CdAs2O6 (space group C2/m) / r2SCAN+rVV10 / density: 4.99 g/cm³ / cohesive energy: 4.00 eV/atom
ZrMoP (space group P-62m) / PBE / magnetic moment: 0.00 μB per atom
Hg3Au2S4 (space group P-42c) / r2SCAN+rVV10 / bulk modulus: 41 GPa
Sr3Y2Si3O12 (space group Ia-3d) / r2SCAN / volume: 13.3 Å³ per atom
NaLiHgS2 (space group P3m1) / a fit to the RPA's screening (on r2SCAN's bands) / inverse range of the screening: 1.19 Å⁻¹
Li2Fe5S8 (space group P1) / r2SCAN, by a search for non-collinear orders / net moment with spins free to turn: 4.00 μB per formula unit
Ac2CoMnO6 (space group P4/mmm) / r2SCAN+U / magnetic moment: 0.60 μB per atom
Rh3Te4 (space group C2/m) / optB86b-vdW / magnetic moment: 0.00 μB per atom
Ca2BiNbO6 (space group R3) / r2SCAN+rVV10 / volume: 13.8 Å³ per atom
PSOF7 (space group P-1), no spin / r2SCAN+D4 / density: 2.40 g/cm³
NaFe2O4 (space group P-1) / r2SCAN+U+rVV10 / volume: 11.9 Å³ per atom
CuSO4 (space group C2/c) / r2SCANh / formation energy: -1.27 eV per atom; vs lab value: CuSO4 (orthorhombic, Pnma): formation enthalpy -769.9 kJ/mol (298 K)